Crystal, Symmetry, Functional, Average partial charge on ruthenium by Bader partitioning [e], Average partial charge on manganese by Bader partitioning [e], Average partial charge on gallium by Bader partitioning [e]
Heusler Ru₂MnGa, Fm-3m, DFT-r2SCAN, -0.58, 0.75, 0.41